First-principles data

## Al2B3P5 in Cm, (010) facet, 6.8 Å film
PET-OMat-S (machine-learned potential) results
γ_surf: 1.00 J/m²